According to HSE, the Nb_Mo–P_S pair in 2H-moly disulfide has an acceptor level (-1/0) above E_v of 0.11 eV.
At the r2SCAN+rVV10 level, CaAuScTe3 (Cmcm, No. 63) shows an unsigned quadrupole coupling constant (QCC) of Au of 112 MHz and a highest NQR transition frequency for Au of 58.1 MHz.
At the r2SCAN with spin–orbit coupling level, CoNiSb (P4/nmm, No. 129) shows a MAE per unit volume of 1.54 MJ/m³ and a magnetocrystalline energy of 0.44 meV per magnetic atom.
According to r2SCAN+U, MgNi2O4 (C2/m, No. 12) has an energy above hull (E_hull) of 40 meV per atom.